| formula | space group | system | theory | remark | result |
|---|---|---|---|---|---|
| Hf2InO | R3m | - | DFT-PBEsol | - | formation enthalpy -1.27 eV per atom |
| rhombohedral KLaSe2 | R-3m | cell parameters taken from KSmSe2 | DFT-HSE06 | - | calculated minimum direct band gap 3.258 eV |
| Rb2AuCuSe2 | C2/m | -1% uniaxial strain along [001] | DFT-r2SCAN | without LO-TO splitting | ω_max(Γ) 310 cm-1 |
| rhombohedral Fe7Co | R-3m | - | HISS | - | calculated band gap Eg 0.00 eV |
| monoclinic In3GaP2Sb2 | C2/m | - | DFT-r2SCAN | - | formation enthalpy -0.01 eV per atom |
| tetragonal CaWS4 | I41/a | - | DFT-r2SCAN | without LO-TO splitting | ω_max(Γ) 478 cm-1 |
| Ga3AlNAs3 | P3m1 | - | DFT-r2SCAN | - | mass per unit volume 4.968 g/cc; mean nearest-neighbour (NN) spacing 2.262 Å; a-axis lattice constant 3.822 Å; lattice constant c 12.55 Å; mean distance between the nitrogen site and the 4 closest atoms 2.182 Å |
| cubic Sr4Se3S | Pm-3m | - | DFT-PBEsol | - | static dielectric constant κ 11.9 |